{"compound": "orthorhombic AgAsPd₂", "space_group": "#63", "method": "r2SCAN", "remark": "metallic, and in good metals electrons carry most of the heat", "B/G": 4.55, "vl [km s⁻¹]": 3.99, "shear sound velocity [km s⁻¹]": 1.65, "mean sound velocity vm [km s⁻¹]": 1.86, "Debye temperature [K]": 219, "minimum phonon thermal conductivity [W/(m·K)]": 0.63}
{"compound": "hexagonal FeSb₃Ti₅", "space_group": "#193", "method": "r2SCAN", "elastic stiffness C11 [GPa]": 198, "elastic stiffness C12 [GPa]": 119, "elastic stiffness C13 [GPa]": 54.6, "elastic stiffness C33 [GPa]": 241, "elastic stiffness C44 [GPa]": 62.3}